- wurtzite ZnO (space group P63mc), vacancy of Zn next to interstitial H, charge +1, spin 1, about Cs symmetry, nucleus: Zn with 4 O at 1.94 to 2.01 Å, 2.01 Å from the atom with the most spin, mean of 2 alike, the lower in isotropic coupling's size of 2 such: r2SCAN on HSE06 geometries (remark: the isotropic part lacks core polarization) ⁶⁷Zn Fermi contact parameter a -9.97 MHz, ⁶⁷Zn anisotropic hyperfine constant b (A∥ = a + 2b) -1.06 MHz